Calculations on BaSrTi2O6 (space group Fm-3m) (-1% biaxial strain in the (111) plane) with rigid-ion Morse (force field) yield a ΔE vs. the undeformed cell of 3.022 meV per atom and an average in-plane stress (tensile positive) of -3.955 GPa.

Calculations on Ge2Si (space group I-4m2) (-2% biaxial strain in the (110) plane) with PET-MAD-S 1.6 (machine-learned potential) yield a ΔE vs. the undeformed cell of 6.725 meV per atom and an average in-plane stress (tensile positive) of -2.551 GPa.

Calculations on ordered SrHf0.5Ti0.5O3 (space group Fm-3m) (+2.4% biaxial strain in the (111) plane) with MACE-MPA-0 (machine-learned potential) yield a ΔE vs. the undeformed cell of 14.61 meV per atom and an average in-plane stress (tensile positive) of 7.268 GPa.

With PET-OMAD-S (machine-learned potential), we obtain for AlGa3In2P6 (space group Cm) (-1.5% uniaxial strain along [010]) a ΔE vs. the undeformed cell of 1.647 meV per atom and a uniaxial stress (tension positive) of -1.595 GPa.

Calculations on ordered SnZr0.5Ti0.5O3 (space group Amm2) (-0.75% biaxial strain in the (001) plane) with SevenNet-0 (machine-learned potential) yield a ΔE vs. the undeformed cell of 0.990 meV per atom and an average in-plane stress (tensile positive) of -1.475 GPa.

Calculations on Co4Hf4Si7 (space group I4/mmm) (+2% uniaxial strain along [001], other dimensions held) with DFT-PBEsol (remark: doubtful) yield a ΔE vs. the undeformed cell of 6.123 meV per atom.

With MACE-MPA-0 (machine-learned potential), we obtain for B2 CoFe (space group Pm-3m) (-1% biaxial strain in the (001) plane) a ΔE vs. the undeformed cell of 2.189 meV per atom and an average in-plane stress (tensile positive) of -2.966 GPa.

With DFT-r2SCAN, we obtain for moganite (SiO2) (space group C2/c) (+1% uniaxial strain along [001]) a ΔE vs. the undeformed cell of 0.060 meV per atom and a uniaxial stress (tension positive) of 0.596 GPa.

With DFT-PBE, we obtain for ordered Mg0.5Zn0.5O (space group R3m) (-1.2% uniaxial strain along [11-20]) a ΔE vs. the undeformed cell of 0.728 meV per atom and a uniaxial stress (tension positive) of -1.503 GPa.

Calculations on AlGaInSb3 (space group Imm2) (+2% biaxial strain in the (100) plane, other dimensions held) with DFT-PBE yield a ΔE vs. the undeformed cell of 7.600 meV per atom and an average in-plane stress (tensile positive) of 1.877 GPa.

Calculations on ordered Ta0.5Nb0.5P (space group Imm2) (+1.5% biaxial strain in the (001) plane, other dimensions held) with SevenNet-l3i5 (machine-learned potential) yield a ΔE vs. the undeformed cell of 11.36 meV per atom and an average in-plane stress (tensile positive) of 7.366 GPa.

Calculations on ordered Sn0.5Si0.5O2 (space group Cmmm) (+1.2% biaxial strain in the (010) plane) with MACE-MPA-0 (machine-learned potential) yield a ΔE vs. the undeformed cell of 5.966 meV per atom and an average in-plane stress (tensile positive) of 7.667 GPa.

Calculations on CdO3Se (space group Pnma) (+2.4% biaxial strain in the (010) plane) with PET-OMAD-S (machine-learned potential) yield a ΔE vs. the undeformed cell of 5.527 meV per atom and an average in-plane stress (tensile positive) of 2.712 GPa.

With DFT-PBE, we obtain for NbSiC2 (space group P3m1) (+2% biaxial strain in the (0001) plane, other dimensions held) a ΔE vs. the undeformed cell of 12.24 meV per atom and an average in-plane stress (tensile positive) of 8.364 GPa.

With DFT-PBEsol, we obtain for a free-standing 2D crystal of Pt2S2SeSnTe3 (-1.2% uniaxial strain along a shortest lattice vector) a ΔE vs. the undeformed cell of 1.273 meV per atom and a 2D uniaxial stress σ (positive in tension) of -0.759 N/m.

With DFT (LDA), we obtain for PdS4Zr (space group P2/m) (+2.4% biaxial strain in the (100) plane) a ΔE vs. the undeformed cell of 8.638 meV per atom and an average in-plane stress (tensile positive) of 3.016 GPa.